Cs₂KLa₃S₆ (C2/m, no. 12)
functional: B3LYP
remark: doubtful: it includes the strain energy of another functional's geometry
energy of mixing from KLaS2 and CsLaS2 in the R-3m structure: 13.35 meV/atom